transition-state theory on HSE06-D3(BJ)//r2SCAN+rVV10 run on amorphous Si3N4 with surface densities of 4.3 NH2 and 4.3 NH per nm², reaction NH2* + phenol → OPh* + NH3, in-plane cell area 1.16 nm², pressure of the gas 10 Pa (remark: r2SCAN+rVV10 missed its lab check on sticking probabilities; its edge-sharing tetrahedra may be unusually reactive; one patch of a glass that a learned potential made; the slab has a lower form; with estimated vibrations) finished: Arrhenius activation energy of the surface reaction starting from the adsorbed state at 250 °C = 1.25 eV, base-10 logarithm of the unimolecular rate constant from the adsorbed state in s⁻¹ at 250 °C = 0.3, common logarithm of the rate coefficient for the reverse process (per second) at 250 °C = -0.5, log10 of the reaction probability at 250 °C = -7.0
transition-state theory on optB88-vdW//r2SCAN+rVV10 run on amorphous SiO2 film surface with an areal OH density of 4.1/nm², reaction O-H* + MoO2Cl2 → O-MoO2Cl* + HCl at a full inhibitor layer of pyridine (bound by pyridine → pyridine*; 2.1 per nm²), less one molecule per cell,, in-plane cell area 1.45 nm², pressure of the gas 10 Pa (remark: not checked against measurements; one patch of a glass that a learned potential made; the slab has a lower form; with estimated vibrations) finished: Arrhenius activation energy of the surface reaction starting from the adsorbed state at 400 °C = 0.96 eV, base-10 logarithm of the unimolecular rate constant from the adsorbed state in s⁻¹ at 400 °C = 6.1, common logarithm of the rate coefficient for the reverse process (per second) at 400 °C = 11.5, log10 of the reaction probability at 400 °C = -3.3
transition-state theory on optB88-vdW//r2SCAN+rVV10 run on Ru (0001), bare, reaction HfCp(NMe2)3 → C11H22HfN3* + H* (by C-H scission; HfCp(NMe2)3 = (cyclopentadienyl)tris(dimethylamido)hafnium) at a full inhibitor layer of trimethoxy(propyl)silane (bound by Si(nPr)(OMe)3 → SiC6H15O3* + ½ H2; 1.9 per nm²), less one molecule per cell,, in-plane cell area 1.57 nm², pressure of the gas 10 Pa (remark: not checked against measurements; with estimated vibrations) finished: Arrhenius activation energy of the surface reaction starting from the adsorbed state at 250 °C = 0.58 eV, base-10 logarithm of the unimolecular rate constant from the adsorbed state in s⁻¹ at 250 °C = 7.5, common logarithm of the rate coefficient for the reverse process (per second) at 250 °C = 6.0, log10 of the reaction probability at 250 °C = 0.0
transition-state theory on rev-vdW-DF2//r2SCAN+rVV10 run on W (110), bare, reaction HfCp(NMe2)3 → C11H22HfN3* + H* (by C-H scission; HfCp(NMe2)3 = (cyclopentadienyl)tris(dimethylamido)hafnium) at a full inhibitor layer of trimethoxy(propyl)silane (bound by Si(nPr)(OMe)3 → SiC5H13O2* + CH2O* + ½ H2; 2.0 per nm²), in-plane cell area 1.48 nm², pressure of the gas 10 Pa (remark: not checked against measurements; the inhibitors move aside, over an unknown barrier; with estimated vibrations) finished: Arrhenius activation energy of the surface reaction starting from the adsorbed state at 250 °C = 1.60 eV, base-10 logarithm of the unimolecular rate constant from the adsorbed state in s⁻¹ at 250 °C = -7.2, log10 of the reaction probability at 250 °C = -19.5
transition-state theory on ωB97M-V//r2SCAN+rVV10 run on amorphous HfO2 film surface with an areal OH density of 6.7/nm², reaction O-H* + Hf(OtBu)4 → O-Hf(OtBu)3* + tBuOH (Hf(OtBu)4 = tetrakis(tert-butoxo)hafnium) at a full inhibitor layer of acetylacetone (enol) (bound by Hacac + OH* → C5H7O2* + H2O; 3.3 per nm²), less one molecule per cell,, in-plane cell area 1.19 nm², pressure of the gas 10 Pa (remark: not checked against measurements; a surface atom is drawn up, over an unknown barrier; an unconfirmed saddle; crowded by its periodic images; one patch of a glass that a learned potential made; with estimated vibrations) finished: Arrhenius activation energy of the surface reaction starting from the adsorbed state at 250 °C = 1.94 eV, base-10 logarithm of the unimolecular rate constant from the adsorbed state in s⁻¹ at 250 °C = -10.0
transition-state theory on rev-vdW-DF2//r2SCAN+rVV10 run on amorphous Al2O3 with 7.2 OH per nm², reaction O-H* + MoF6 → O-MoF5* + HF at a full inhibitor layer of acetic acid (bound by AcOH + OH* → C2H3O2* + H2O; 5.4 per nm²), 1.11 nm² cell, gas at 10 Pa (remark: not checked against measurements; from a constrained structure, not a true saddle; its electronic state is in doubt; one patch of a glass that a learned potential made; the constraint may raise the top; the reference layer relaxed to a lower form; the slab has a lower form; the true top may be higher; with estimated vibrations) finished: Arrhenius activation energy of the surface reaction starting from the adsorbed state at 400 °C = 2.86 eV, base-10 logarithm of the unimolecular rate constant from the adsorbed state in s⁻¹ at 400 °C = -8.2, log10 of the reaction probability at 400 °C = -25.2
transition-state theory on optB88-vdW//r2SCAN+rVV10 run on Cu (111), bare, reaction Hf(OiPr)4 → C12H27HfO4* + H* (by C-H scission; Hf(OiPr)4 = tetraisopropoxohafnium) at a full inhibitor layer of butanethiol (bound by BuSH → C4H9S* + ½ H2; 6.1 per nm²), in-plane cell area 1.48 nm², pressure of the gas 10 Pa (remark: not checked against measurements; a surface atom is drawn up, over an unknown barrier; from a constrained structure, not a true saddle; with estimated vibrations) finished: Arrhenius activation energy of the surface reaction starting from the adsorbed state at 250 °C = 3.35 eV, base-10 logarithm of the unimolecular rate constant from the adsorbed state in s⁻¹ at 250 °C = -20.3, log10 of the reaction probability at 250 °C = -31.4